Computed values

When tricarbonyl(trimethylenemethane)ruthenium adsorbed on a full inhibitor layer of (dimethylamino)trimethylsilane (bound by SiMe3(NMe2) → SiC5H14N* + ½ H2; 1.9 per nm²), less one molecule per cell, on clean (110) facet of Cu (1.08 nm² supercell) is calculated with transition-state theory on r2SCAN+rVV10 (remark: not checked against measurements; with estimated vibrations), the activation energy for molecular desorption from the Arrhenius equation at 250 °C is 2.24 eV, the log10(ν_des / s⁻¹) for desorption of the intact molecule at 250 °C is 18.1, the log10 k_des (k_des in s⁻¹) for desorption of the intact molecule at 150 °C is -8.6, the log10 k_des (k_des in s⁻¹) for desorption of the intact molecule at 250 °C is -3.5 and the log10 k_des (k_des in s⁻¹) for desorption of the intact molecule at 350 °C is 0.0.
When the reaction N-H* + HfCl4 → N-HfCl3* + HCl on Si(100)-(2×1) surface with one NH2 and one H per dimer and all NH2 groups aligned on one side of the row (1.18 nm² supercell) is calculated with r2SCAN+rVV10, the length of the new Hf-N bond in the product is 1.99 Å.
We ran transition-state theory on optB88-vdW//r2SCAN+rVV10 on the reaction MoCl5 → MoCl4* + Cl* at a full inhibitor layer of (dimethylamino)dimethyl(3,3,3-trifluoropropyl)silane (bound by SiMe2(C2H4CF3)(NMe2) → SiC7H15NF3* + ½ H2; 2.0 per nm²), less one molecule per cell, on clean (110) facet of Mo (1.54 nm² supercell, gas pressure 10 Pa) (remark: not checked against measurements; an upper limit; with estimated vibrations) and found that its lg of the reactive collision probability at the surface at 400 °C is 0.0.
When the reaction O-H* + RuCpEt(CO)2 → O-Ru(C5H5)(CO)2* + C2H6 (RuCpEt(CO)2 = dicarbonyl(cyclopentadienyl)(ethyl)ruthenium) on Co native oxide surface model: wurtzite CoO(0001), 5.7 OH/nm², all bridging (1.40 nm² supercell) is calculated with r2SCAN+rVV10 (remark: this method missed its lab check on barriers), the E_a from the adsorbed state is 1.64 eV and the energy of the transition state with respect to the separated reactants is 0.77 eV.
We ran transition-state theory on HSE06-D3(BJ)//r2SCAN+rVV10 on the reaction MoOF3* + H2 → MoHOF2* + HF on amorphous HfO2 with 6.7 OH per nm², carrying the product of O-H* + MoOF4 → O-MoOF3* + HF (1.19 nm² cell, gas at 10 Pa) (remark: not checked against measurements; an unconfirmed saddle; one patch of a glass that a learned potential made; the precursor's own reaction is doubtful; with estimated vibrations) and found that its k_B T² d ln k/dT for the reaction from the adsorbed state at 250 °C is 1.05 eV, its log10 of the first-order rate constant for reaction of the adsorbed species, in s⁻¹, at 250 °C is 1.9, its log10 of the back-reaction rate constant in s⁻¹ at 250 °C is 12.4 and its lg of the reactive collision probability at the surface at 250 °C is -11.0.
When the reaction Cl* + Hf(MeCp)2Me(OMe) → OMe* + Hf(MeCp)2MeCl (Hf(MeCp)2Me(OMe) = methoxo(methyl)bis(methylcyclopentadienyl)hafnium) on α-cristobalite SiO2(101) surface with 4.9 Cl atoms per nm² (1.63 nm² supercell, gas pressure 10 Pa) is calculated with transition-state theory on rev-vdW-DF2//r2SCAN+rVV10 (remark: this method missed its lab check on sticking probabilities; a higher saddle may lie on the way; an unconfirmed saddle; from a constrained structure, not a true saddle), the k_B T² d ln k/dT for the reaction from the adsorbed state at 250 °C is 0.95 eV, the log10 of the first-order rate constant for reaction of the adsorbed species, in s⁻¹, at 250 °C is 1.0, the log10 of the back-reaction rate constant in s⁻¹ at 250 °C is -2.7 and the lg of the reactive collision probability at the surface at 250 °C is -12.7.
We ran rev-vdW-DF2//r2SCAN+rVV10 on the reaction Hf(NMe2)4 → Hf(NMe2)3* + NMe2* (Hf(NMe2)4 = tetrakis(dimethylamido)hafnium) at a full inhibitor layer of aniline (bound by aniline → C6H6N* + ½ H2; 3.0 per nm²) on bare Rh(111) (0.99 nm² cell) (remark: not checked against measurements; its electronic state is in doubt; r2SCAN+rVV10's magnetism here may be an artefact; the inhibitors move aside, over an unknown barrier) and found that its reaction energy from the separated reactants to the adsorbed products is -0.19 eV.
When the reaction N-H* + Hf(OtBu)4 → N-Hf(OtBu)3* + tBuOH (Hf(OtBu)4 = tetrakis(tert-butoxo)hafnium) on TiN(111) slab with NH groups filling all the positions that would continue the N sublattice (1.47 nm² supercell, gas pressure 10 Pa) is calculated with transition-state theory on rev-vdW-DF2//r2SCAN+rVV10 (remark: this method missed its lab check on sticking probabilities; the saddle covers only part of the step), the k_B T² d ln k/dT for the reaction from the adsorbed state at 250 °C is 0.93 eV, the log10 of the first-order rate constant for reaction of the adsorbed species, in s⁻¹, at 250 °C is 1.3, the log10 of the back-reaction rate constant in s⁻¹ at 250 °C is 9.9 and the lg of the reactive collision probability at the surface at 250 °C is -11.1.